Computed values

According to DFT-r2SCAN, Al2ScLa (P4/mmm) has a density of electronic states g(E) within roughly 0.2 eV on either side of the Fermi level of 0.520 states/eV per atom, an average electron speed at the Fermi level of 4.282 10⁵ m/s, a free-carrier plasma energy averaged over all directions of 3.825 eV, an in-plane Drude plasma frequency of 4.005 eV, a Drude ħω_p (c-axis component) of 3.436 eV and a direction-averaged ρλ of 18.62 10⁻¹⁶ Ω m².